First-principles data

PW91 run on MoN (P63/mmc, No. 194) finished: near-Fermi-level density of states (DOS, window half-width ≈ 0.4 eV) = 0.429 states/eV per atom